Computed values

At the rev-vdW-DF2, for its lowest face level, HSi2O3Br (P1) shows a γ_s of 0.09 J/m2. At the r2SCAN+rVV10, for its lowest face level, intermetallic Ba2Au (Fm-3m) shows a γ_s of 0.38 J/m2 and a WF of 2.32 eV. Experiment gives TiN (Fm-3m) a work function of 4.6 eV. At the r2SCAN, for its lowest face level, the titanium nitride TiN shows a γ_s of 1.52 J/m2 and a WF of 2.75 eV. At the r2SCAN, for its lowest face level, the thallium silver fluoride TlAgF6 (P-1) shows a γ_s of 0.17 J/m2 and a surface IP of 9.79 eV. According to r2SCAN, for its lowest face, La2Al3SiH2 (Imm2) has a γ_s of 0.84 J/m2 and a WF of 3.86 eV.